Computed values

Q: What does PET-OMat-S (machine-learned potential) give for TaNbTiVSe₈ (P-1)?
A: The compression modulus is 56 GPa.